First-principles data

Ag in Fm-3m, free-standing 0.47 nm diameter [111] nanowire, 7 atoms per repeat / RPBE on rescaled r2SCAN geometries (remark: this method missed its lab check on elements' work functions; run without spin, though it may be magnetic) / Φ 4.34 eV
NH2 on Al-terminated theta-CuAl2(001), surface cell area 1.46 nm² / rev-vdW-DF2 (remark: the surface itself rearranges; at best metastable in rev-vdW-DF2; lies above a mixture of thinner and denser layers in rev-vdW-DF2; may be far too high, as forms that rebuild the surface were set aside) / electron work function at a surface coverage of 12.3 nm⁻² 2.45 eV / mean net charge per adsorbate from Bader analysis, coverage 12.3 per nm² -0.85 e / electron work function at a surface coverage of 13.7 nm⁻² 2.42 eV / mean net charge per adsorbate from Bader analysis, coverage 13.7 per nm² -0.86 e
Cu in Fm-3m, free-standing 3.03 nm thick (110) film, 24 atomic layers / RPBE on rescaled r2SCAN geometries (remark: this method missed its lab check on elements' work functions) / Φ 4.19 eV
fully strained (unrelaxed in-plane) epitaxial Nb layer on Mg(0001), θ = 1 ML / r2SCAN+rVV10 / surface work function 4.39 eV / minimum first-layer–substrate Mg distance 3.00 Å / magnitude of the Hirshfeld spin moment per top-layer atom 1.56 Bohr magnetons / d-band center (ε_d) of the topmost layer relative to E_F 0.54 eV
Rh(111) slab with a NH adsorbate layer, surface cell area 1.01 nm² / rev-vdW-DF2 (remark: the surface itself rearranges) / electron work function at a surface coverage of 11.9 nm⁻² 2.43 eV / mean net charge per adsorbate from Bader analysis, coverage 11.9 per nm² -0.53 e / electron work function at a surface coverage of 12.9 nm⁻² 2.33 eV / mean net charge per adsorbate from Bader analysis, coverage 12.9 per nm² -0.53 e
orthorhombic nickel monosilicide in Pnma, free-standing (010) nanofilm (thickness 1.17 nm), thickness: 7 atomic layers, adsorbate: H (ordered, top side only), coverage: 3.5 atoms/nm² / RPBE on rescaled r2SCAN geometries (remark: this method missed its lab check on elements' work functions) / (Φ_top + Φ_bottom)/2 4.61 eV
Ru(10-15) slab with a SiH adsorbate layer, surface cell area 1.35 nm² / rev-vdW-DF2 / electron work function at a surface coverage of 0.7 nm⁻² 4.88 eV / mean net charge per adsorbate from Bader analysis, coverage 0.7 per nm² 0.21 e / electron work function at a surface coverage of 5.9 nm⁻² 5.05 eV / mean net charge per adsorbate from Bader analysis, coverage 5.9 per nm² 0.30 e / electron work function at a surface coverage of 8.9 nm⁻² 4.77 eV / mean net charge per adsorbate from Bader analysis, coverage 8.9 per nm² 0.40 e
cubic ruthenium aluminide in Pm-3m, free-standing (110) nanofilm (thickness 0.42 nm), number of atomic layers N = 2 / PBEsol on rescaled r2SCAN geometries (remark: this method missed its lab check on elements' work functions) / Φ 4.63 eV
adlayer of dmap on Al/Ni-terminated NiAl(110), 0.94 nm² cell, dmap: 1-dimethylamino-2-propoxide / rev-vdW-DF2 / electron work function at a surface coverage of 1.1 nm⁻² 3.23 eV / mean net charge per adsorbate from Bader analysis, coverage 1.1 per nm² -0.97 e / electron work function at a surface coverage of 2.1 nm⁻² 2.98 eV / mean net charge per adsorbate from Bader analysis, coverage 2.1 per nm² -0.91 e / electron work function at a surface coverage of 3.2 nm⁻² 3.23 eV / mean net charge per adsorbate from Bader analysis, coverage 3.2 per nm² -0.88 e
F/ZrSi2(021) adatom layer (Si-terminated substrate, axes c < a < b), surface cell area 0.92 nm² / rev-vdW-DF2 (remark: lies above a mixture of thinner and denser layers in rev-vdW-DF2) / electron work function at a surface coverage of 4.4 nm⁻² 5.16 eV / mean net charge per adsorbate from Bader analysis, coverage 4.4 per nm² -0.86 e
an adlayer of atomic Al on Al/Sc-terminated Al3Sc(111), 1.16 nm² cell / rev-vdW-DF2 (remark: lies above a mixture of thinner and denser layers in rev-vdW-DF2) / electron work function at a surface coverage of 8.6 nm⁻² 4.12 eV / mean net charge per adsorbate from Bader analysis, coverage 8.6 per nm² -0.10 e / electron work function at a surface coverage of 10.3 nm⁻² 4.22 eV / mean net charge per adsorbate from Bader analysis, coverage 10.3 per nm² -0.08 e / electron work function at a surface coverage of 12.1 nm⁻² 4.29 eV / mean net charge per adsorbate from Bader analysis, coverage 12.1 per nm² -0.07 e
clean Mo(110), full inhibitor layer of diethyl sulfide (bound by Et2S → C2H5S* + C2H5*), 1.54 nm² supercell, coverage of 2.6 molecules/nm² / r2SCAN+rVV10 / work function (WF) 2.65 eV
fully strained (unrelaxed in-plane) epitaxial V layer on Fe(110), θ = 1 ML / r2SCAN+rVV10 / surface work function 5.11 eV / minimum first-layer–substrate Fe distance 2.50 Å / Bader charge per atom in the first layer 0.20 e / magnitude of the Hirshfeld spin moment per top-layer atom 0.27 Bohr magnetons / d-band center (ε_d) of the topmost layer relative to E_F 0.68 eV
hexagonal cobalt in P63/mmc, free-standing (0001) nanofilm (thickness 1.78 nm), number of atomic layers N = 9 / r2SCAN on rescaled PBEsol geometries (remark: this method missed its lab check on elements' work functions) / Φ 4.94 eV
fully strained (unrelaxed in-plane) epitaxial Ru layer on Ta(100), θ = 1 ML / r2SCAN+rVV10 / surface work function 4.01 eV / minimum first-layer–substrate Ta distance 2.61 Å / Bader charge per atom in the first layer -1.00 e / magnitude of the Hirshfeld spin moment per top-layer atom 0.00 Bohr magnetons / d-band center (ε_d) of the topmost layer relative to E_F -1.12 eV
an adlayer of atomic Co on Al/Co-terminated CoAl(110), 0.91 nm² cell / rev-vdW-DF2 (remark: the program warned about an electronic state) / electron work function at a surface coverage of 1.1 nm⁻² 4.61 eV / mean net charge per adsorbate from Bader analysis, coverage 1.1 per nm² -0.37 e
cubic tantalum in Im-3m, free-standing (110) nanofilm (thickness 1.17 nm), thickness: 5 atomic layers, adsorbate: O (ordered, top side only), coverage: 6.5 atoms/nm² / r2SCAN (remark: this method missed its lab check on elements' work functions) / (Φ_top + Φ_bottom)/2 4.77 eV
fully strained (unrelaxed in-plane) epitaxial Cu layer on V(100), 2 ML coverage / r2SCAN+rVV10 (remark: the slab's magnetism may be an artefact) / surface work function 3.88 eV / minimum first-layer–substrate V distance 2.57 Å / Bader charge per atom in the first layer -0.45 e / magnitude of the Hirshfeld spin moment per top-layer atom 0.00 Bohr magnetons / d-band center (ε_d) of the topmost layer relative to E_F -2.53 eV
an adlayer of NH on W(110), 1.14 nm² cell / rev-vdW-DF2 / electron work function at a surface coverage of 7.0 nm⁻² 3.23 eV / mean net charge per adsorbate from Bader analysis, coverage 7.0 per nm² -0.96 e / electron work function at a surface coverage of 8.8 nm⁻² 2.93 eV / mean net charge per adsorbate from Bader analysis, coverage 8.8 per nm² -0.96 e / electron work function at a surface coverage of 10.5 nm⁻² 2.79 eV / mean net charge per adsorbate from Bader analysis, coverage 10.5 per nm² -0.96 e
pseudomorphic Re on Ag(110), 3 monolayers / r2SCAN+rVV10 / surface work function 4.42 eV / minimum first-layer–substrate Ag distance 2.92 Å / Bader charge per atom in the first layer 0.15 e / magnitude of the Hirshfeld spin moment per top-layer atom 0.00 Bohr magnetons / d-band center (ε_d) of the topmost layer relative to E_F -0.97 eV
fully strained (unrelaxed in-plane) epitaxial Pb layer on Mg(0001), 2 ML coverage / r2SCAN+rVV10 / surface work function 3.99 eV / minimum first-layer–substrate Mg distance 3.22 Å / magnitude of the Hirshfeld spin moment per top-layer atom 0.00 Bohr magnetons
single Li atom on freestanding graphene with a double vacancy, adsorption site, 70-atom periodic sheet / r2SCAN+rVV10 / vacuum level on the atom's side minus Fermi level 4.03 eV
Si-terminated MnP-type RhSi(011) with an adlayer of CN (axes b < a < c), surface cell area 1.58 nm² / rev-vdW-DF2 / electron work function at a surface coverage of 0.6 nm⁻² 5.54 eV / mean net charge per adsorbate from Bader analysis, coverage 0.6 per nm² -0.85 e / electron work function at a surface coverage of 2.5 nm⁻² 6.71 eV / mean net charge per adsorbate from Bader analysis, coverage 2.5 per nm² -0.82 e / electron work function at a surface coverage of 5.1 nm⁻² 6.29 eV / mean net charge per adsorbate from Bader analysis, coverage 5.1 per nm² -0.82 e
NH3 overlayer on C54 TiSi2(131) (mixed Si/Ti termination, a < b < c), surface cell area 1.11 nm² / rev-vdW-DF2 (remark: at best metastable in rev-vdW-DF2; a forced packing, past saturation) / electron work function at a surface coverage of 7.2 nm⁻² 2.19 eV / mean net charge per adsorbate from Bader analysis, coverage 7.2 per nm² -0.12 e
cubic aluminum in Fm-3m, free-standing (111) nanofilm (thickness 1.84 nm), number of atomic layers N = 8 / r2SCAN (remark: this method missed its lab check on elements' work functions) / Φ 4.14 eV
pseudomorphic Re on Ir(100), 3 monolayers / r2SCAN+rVV10 / surface work function 4.81 eV / minimum first-layer–substrate Ir distance 2.69 Å / Bader charge per atom in the first layer 0.30 e / magnitude of the Hirshfeld spin moment per top-layer atom 0.00 Bohr magnetons / d-band center (ε_d) of the topmost layer relative to E_F -0.77 eV
Co/Si-terminated CoSi(100) bearing a Me-amd adlayer, 1.56 nm² cell, Me-amd: N,N'-dimethylacetamidinate / rev-vdW-DF2 (remark: at best metastable in rev-vdW-DF2; a forced packing, past saturation) / electron work function at a surface coverage of 4.5 nm⁻² 2.64 eV / mean net charge per adsorbate from Bader analysis, coverage 4.5 per nm² -0.73 e
(CH3)3CN adlayer on the Si-terminated Mo5Si3(110) surface, surface cell area 1.68 nm² / rev-vdW-DF2 / electron work function at a surface coverage of 4.2 nm⁻² 3.06 eV / mean net charge per adsorbate from Bader analysis, coverage 4.2 per nm² -1.38 e
fully strained (unrelaxed in-plane) epitaxial Rh layer on Au(100), θ = 1 ML / r2SCAN+rVV10 / surface work function 5.17 eV / minimum first-layer–substrate Au distance 2.76 Å / Bader charge per atom in the first layer 0.08 e / magnitude of the Hirshfeld spin moment per top-layer atom 1.24 Bohr magnetons / d-band center (ε_d) of the topmost layer relative to E_F -1.41 eV
cubic cobalt disilicide in Fm-3m, free-standing (111) nanofilm (thickness 1.12 nm), 11-atomic-layer slab with two Si-terminated surfaces, each cleaved 1.53 Å above the underlying Si layer / r2SCAN (remark: this method missed its lab check on elements' work functions) / Φ 5.73 eV
cubic iridium in Fm-3m, free-standing (100) nanofilm (thickness 1.16 nm), number of atomic layers N = 6 / RPBE on rescaled r2SCAN geometries (remark: this method missed its lab check on elements' work functions) / Φ 5.41 eV
F/HfN(100) adlayer system with atomic F on the mixed Hf/N termination, surface cell area 1.03 nm² / rev-vdW-DF2 (remark: the program warned about an electronic state) / electron work function at a surface coverage of 7.8 nm⁻² 6.51 eV / mean net charge per adsorbate from Bader analysis, coverage 7.8 per nm² -0.65 e / electron work function at a surface coverage of 9.7 nm⁻² 7.27 eV / mean net charge per adsorbate from Bader analysis, coverage 9.7 per nm² -0.63 e / electron work function at a surface coverage of 11.7 nm⁻² 6.57 eV / mean net charge per adsorbate from Bader analysis, coverage 11.7 per nm² -0.68 e